DFT results

formula  symmetry  case  method  remark  result
monoclinic Ge2TeS2  Cc, #9  -  HSE06  -  ΔHf -0.15 eV per atom
orthorhombic ordered Mg0.75Zn0.25O  Pmmm, #47  at 16 GPa  SCAN+rVV10  -  cell volume per atom 8.6 Å³ per atom
AlTi5  P-6m2  at 10 GPa  r2SCAN  -  N(E) within ~0.2 eV of EF 0.785 states/eV per atom
KNaTeBr6  P312  -  r2SCAN  -  cell volume per atom 36.6 Å³ per atom
triclinic Li2Na2ZrS3Se  P1, #1  -  PBEsol  doubtful: it relaxed to a cell whose proportions differ from the given one's by over 8%; without LO-TO splitting  top zone-centre optical mode 388 1/cm
orthorhombic SrMgAuSiGe  C2221, #20  -  PET-OMat-S (machine-learned potential)  -  cell volume per atom 21.5 Å³ per atom
cubic VW  Fd-3m, #227  2 + 2 superlattice  HSE12s+SOC  -  N(E) within ~0.4 eV of EF 0.880 states/eV per atom
trigonal Th2NAsO  P3m1, #156  +1% biaxial strain in the (0001) plane  r2SCAN  -  perpendicular strain ε⊥ along the (0001) normal -0.762 %